Calculated properties

crystal & theory & remark & aluminum-carbon distance in the activated complex (bond being broken) [Å] & abs(ν$_{imag}$) at the TS, rigid slab [cm⁻¹] & net adsorbate charge at the transition state from Bader analysis [e] & ZPE correction to E$_a$,fwd [eV] \\
\hline
surface decomposition of Al(CH$_3$)* to Al* + CH$_3$* on the mixed Al/Sc termination of Al$_3$Sc(111) & rev-vdW-DF2 & a stray imaginary mode, so a lower structure may lie near & 3.01 & 130 & -0.41 & -0.09 \\